First-principles data

crystal; system; method; remark; mixing enthalpy ΔH_mix with respect to HfSeTe and ZrSeTe in the same 2D structure [meV per atom]
Hf₃ZrSe₄Te₄; 2D sheet; PBEsol; doubtful: it includes the strain energy of another functional's geometry; -0.387